First-principles data

formula, symmetry, system, experiment, functional, remark, result
CrFe₄Rh, F4̄3m, "Fe_Rh⁰ center, 24 atoms/cell", -, hybrid DFT (HSE06), -, density of states within about 0.4 eV of the Fermi energy 0.343 states/eV per atom; near-E_F spin polarization 46.48 %; total spin magnetic moment of the cell 60.29 μB; maximum local spin moment 3.172 μB
Sr₂TeSeV₄O₁₆, C2/m, -, -, SCAN+rVV10, doubtful: the cell may not be fully relaxed, calculated band gap 1.70 eV
Rh₅Ge₃, Pbam, -, -, optPBE-vdW, doubtful: it includes the strain energy of another functional's geometry, E_f -0.40 eV/atom
CaLa₂RhS₂O₄, P1̄, -, -, hybrid DFT (HSE06), -, net magnetization 0.10 μ_B/atom
(010)-oriented Cd₂HgS₂Te surface, Imm2, 12.9 Å slab, -, hybrid DFT (HSE06), -, valence band maximum below the vacuum level 5.50 eV
monoclinic CoGeO₃, -, -, -, hybrid DFT (HSE06), -, calculated band gap 2.89 eV
CrSb₃S₈, R3̄m, "two-dimensional (2D) nanosheet, 1L", -, MS0, -, net magnetization 0.16 μ_B/atom
(001)-oriented LaO₃ surface, Cmcm, 8.3 Å slab, -, PET-MAD-S 1.6 (machine-learned potential), -, surface energy σ 0.71 J m⁻²
ScHf₂Co₄Si₄, C2/m, "Nb_Hf center, site fraction 1/6", -, r2SCAN+SOC, doubtful: it includes the strain energy of another functional's geometry, ΔE_sub 0.49 eV
(100)-oriented Cu₃In surface, I4/mmm, 7.6 Å slab, -, DFT (r2SCAN), -, average nearest-neighbour interatomic distance 2.575 angstrom; distance between the top and bottom atomic planes of the slab 6.367 angstrom; smallest interatomic separation 2.547 angstrom
RbAg₂AuSe₂, C2/m, -, -, DFT (r2SCAN), -, transverse wave speed c_T in a polycrystalline solid 1.164 km s⁻¹; Debye temperature derived from elastic moduli 123.0 K
ordered MoS₀.₅Te₁.₅, -, "Bi_Te center (site 2 of 3) in a sheet, site fraction 1/18", -, DFT (PBEsol), doubtful, WF 5.06 eV
SrPt2In2, P21/m, -, -, SevenNet-l3i5 (machine-learned potential), -, E_f -0.70 eV/atom
sodalite-type Ca₄Al₆O₁₃, -, "Hg_Al center, site fraction 1/12", -, DFT (r2SCAN), doubtful, ΔE_sub 10.23 eV
ordered Sn₀.₀₆₂₅Si₀.₄₃₇₅Ge₀.₅, Pmm2, "V_Si⁰ center (site 1 of 5), 32-atom cell, chemical potentials of the pure elements", -, DFT (PBEsol), -, E_form 1.41 eV
wurtzite MgTe, P63mc, -, "band gap = 3.49 eV (β, wurtzite, direct)", r2SCAN0, -, calculated largest energy gap near the Fermi level 4.434 eV; calculated energy gap between occupied and unoccupied states 4.434 eV
TlGeVCl₆, P312, "Cd_Tl center, 16.7% Cd doping", -, DFT-LDA, -, calculated largest energy gap near the Fermi level 0.581 eV; calculated energy gap between occupied and unoccupied states 0.000 eV
Hf2CSn, R-3m, "Zr substituting for Hf, 1 in 14", -, DFT (r2SCAN), -, ΔE_sub -0.13 eV
stannite-type Cu₂HgSiTe₄, -, -, -, SevenNet-0 (machine-learned potential), -, E_f -0.14 eV/atom
Sr2ZnPBi, Cmc21, "(110) surface, 8.5 Å film", -, DFT (PBEsol), -, electron affinity (EA) 2.22 eV
(112̄0)-oriented ordered AlP₀.₅Sb₀.₅ surface, R3m, 10.3 Å slab, -, DFT (PBEsol), -, surface energy σ 0.61 J m⁻²
(100)-oriented Pd₂Cu₂InSn surface, I4mm, 7.5 Å slab, -, DFT (r2SCAN), -, surface energy σ 1.11 J m⁻²
(010)-oriented SrLa₅Ag₆ surface, Cmmm, 8.0 Å slab, -, WC, -, density of states within about 0.2 eV of the Fermi energy 1.120 states/eV per atom
TaIrZn₂, I4̄m2, "Ir_Zn⁰ center (site 2 of 2), 32-atom cell, chemical potentials of the pure elements", -, DFT-LDA, doubtful: it includes the strain energy of another functional's geometry, E_form -0.38 eV